With r²SCAN, we obtain for an O atom (bonded to 3 Ga; to 3 Ga and 1 Zn without the defect; 3.61 Å from the defect) at an O vacancy (charge +2; the missing O was bonded to 2 In and 2 Zn; nearest metals In at 2.4 Å, Zn at 2.4 Å, Zn at 2.5 Å, In at 2.7 Å and Ga at 3.4 Å) in low-density amorphous InGaZnO4 (5.24 g/cm³) (remark: such values missed their lab check; a learned potential made the glass) a nuclear quadrupole coupling constant C_Q of ¹⁷O of -3.56 MHz and an EFG asymmetry parameter η of 0.69.